DFT results

Cu (Fm-3m), solute Mn on the (111) surface, unreconstructed, with the B step (close-packed, with a triangular microfacet), on the vicinal (332) surface with terraces 11.7 Å wide, one Mn per 7.6 Å of step, with Mn in place of a top-layer Cu atom at the step's foot
functional: PBEsol
height relative to the unrelaxed step edge: -2.03 angstrom
in-plane offset Δx from the unrelaxed step edge in the step-down direction: 0.80 angstrom
nearest Mn–Cu separation: 2.49 angstrom

Ru (P63/mmc), solute In on the (0001) surface, unreconstructed, with the A step (close-packed, with a square microfacet), on the vicinal (01-19) surface with terraces 10.5 Å wide on average, between A and B steps in turn, one In per 8.1 Å of step, with In in place of a top-layer Ru atom at the step's foot
functional: PBEsol
height relative to the unrelaxed step edge: -1.63 angstrom
in-plane offset Δx from the unrelaxed step edge in the step-down direction: 1.71 angstrom
nearest In–Ru separation: 2.68 angstrom

nickel (Fm-3m, No. 225), foreign Au atom on the (111) crystal face, unreconstructed vicinal (557), A-type steps, 12.0 Å terraces, Au substituting for a step-edge Ni atom, one per 7.3 Å of step length
functional: PBEsol
height relative to the unrelaxed step edge: 0.17 angstrom
in-plane offset Δx from the unrelaxed step edge in the step-down direction: 0.09 angstrom
nearest Au–Ni separation: 2.52 angstrom

molybdenum (Im-3m, No. 229), foreign In atom on the (110) crystal face, surface: vicinal (5 4 -1), unreconstructed, step direction: [1-11], terrace width: 11.5 Å, coverage: 1 In per 8.1 Å of step, site: step-attached adatom
functional: PBEsol
height relative to the unrelaxed step edge: 0.08 angstrom
in-plane offset Δx from the unrelaxed step edge in the step-down direction: 2.58 angstrom
nearest In–Mo separation: 2.82 angstrom